DFT results

Compound, Space group, Functional, Formation enthalpy [eV atom⁻¹]
CaGaNi, P4/nmm, PBEsol, -0.44